1. rhenium-doped 2H-WSe₂ (P63/mmc) at a doping level of 3.2×10²⁰ atoms/cm³ (2% W-site substitution), bulk, neutral dopants in a periodic supercell, pristine r2SCAN+rVV10 lattice constants, C2v site symmetry, SOC neglected: LAK on r2SCAN+rVV10 geometries (remark: not checked against measurements; another form is close in energy, and other methods may prefer it) rhenium character of the conduction band edge 3.6 %, conduction band edge spin splitting (minority minus majority) -0.039 eV